the (10-10) CdS surface (#186) (top layer a half-occupied layer of Cd2S2, then CdS) was studied in r²SCAN+rVV10, where its calculated energy gap at the surface equals 1.44 eV.

the (1 1 0) Sr2SiO3Cl2 surface (#87) (top layer a half-occupied layer of Cl, then 2 O) was studied in DFT (r2SCAN), where its calculated energy gap at the surface equals 5.17 eV.

Within DFT (r2SCAN), the (110) surface of NbBO4 (I41/amd) (ending in 2 O over NbB) is found to have a calculated energy gap at the surface of 3.01 eV.

Within DFT (r2SCAN), the (2 0 1) brannerite-type ZnV2O6 surface (#12) (top layer O, then O) is found to have a calculated energy gap at the surface of 2.47 eV.

the (1 1 0) cubic K2SiF6 surface (#225) (top layer 2 F, then K2SiF2) was studied in DFT (r2SCAN), where its calculated energy gap at the surface equals 7.98 eV.

the (2 0 -1) SrP3 surface (#12) (top layer Sr, then Sr and 6 P) was studied in DFT (r2SCAN), where its calculated energy gap at the surface equals 0.58 eV.

The (110) surface of LaBiAl2O6 (Imm2) (ending in Bi0.5O1.5 (out of BiO2) over Al) was studied in DFT (r2SCAN), where its calculated energy gap at the surface equals 3.64 eV.

Within DFT (r2SCAN), the (001) surface of Sr4Sn3O10 (I4/mmm) (ending in O over Sr) is found to have a calculated energy gap at the surface of 2.67 eV.

Within r²SCAN+U, the (1 0 -2) CaWF5 surface (#15) (top layer F, then CaWF3) is found to have a calculated energy gap at the surface of 2.75 eV.

the (1 1 -1) Pd3(AsO4)2 surface (#2) (top layer O, then O and As) was studied in DFT (r2SCAN), where its calculated energy gap at the surface equals 0.12 eV.

Within DFT (r2SCAN), the (0 0 1) K3NdV2O8 surface (#11) (top layer O (out of KVO2), then KVO (out of KVO2) and 2 O) (remark: 4f levels left out) is found to have a calculated energy gap at the surface of 3.28 eV.

Within DFT (r2SCAN), the (10-10) Ba3Ta6Si4O26 surface (#189) (top layer 2 O, then Ba) is found to have a calculated energy gap at the surface of 2.41 eV.

The (11-20) surface of MgZnSe2 (P3m1) (ending in MgZnSe2 over MgZnSe2) was studied in r²SCAN+rVV10, where its calculated energy gap at the surface equals 2.24 eV.

Within DFT (r2SCAN), the (10-110) Ba2CaB6O12 surface (#167) (top layer O, then O and O) is found to have a calculated energy gap at the surface of 4.78 eV.

Within DFT (r2SCAN), the (101) surface of BaPd2O3 (I41/amd) (ending in half a plane of Pd over BaO) is found to have a calculated energy gap at the surface of 0.22 eV.

the (0 0 1) Sr3Ge2B6O16 surface (#2) (top layer a half-occupied layer of O, then GeO, a half-occupied layer of O and BO) was studied in DFT (r2SCAN), where its calculated energy gap at the surface equals 2.86 eV.

Within DFT (r2SCAN), the (1 1 1) TiSn2O4 surface (#135) (top layer O, then O (out of SnO), Sn (out of SnO) and Sn) is found to have a calculated energy gap at the surface of 1.22 eV.

The (001) surface of Ca2ZnAsN (P21/m) (ending in Ca over As) was studied in DFT (r2SCAN), where its calculated energy gap at the surface equals 0.70 eV.

Within DFT (r2SCAN), the (0 1 0) Na2Zn2O3 surface (#14) (top layer Na, then Zn) is found to have a calculated energy gap at the surface of 1.57 eV.

the (1 1 0) BeGeN2 surface (#33) (top layer GeN, then GeN and BeN) was studied in DFT (r2SCAN), where its calculated energy gap at the surface equals 1.07 eV.

the (1 1 -1) TiVO4 surface (#14) (top layer O, then TiVO2) was studied in r²SCAN+U, where its calculated energy gap at the surface equals 0.24 eV.

the (0 0 1) Ca3InP3 surface (#62) (top layer Ca, then Ca and P) was studied in DFT (r2SCAN), where its calculated energy gap at the surface equals 1.17 eV.

the (1 3 0) BaBiO2I surface (#63) (top layer BaBiO2I, then BaBiO2I) was studied in DFT (r2SCAN), where its calculated energy gap at the surface equals 3.43 eV.

Within DFT (r2SCAN), the (11-20) NiSc7Cl12 surface (#148) (top layer Cl, then Cl and Cl) is found to have a calculated energy gap at the surface of 0.25 eV.